* monoclinic Au2Ag2As3PO8 (space group Pm): HSE06+D3(BJ) (remark: doubtful: it includes the strain energy of another functional's geometry) energy of mixing ΔE_mix (reference states: AgAuP2O4 and AgAuAs2O4, both in space group Pm) 5.634 meV per atom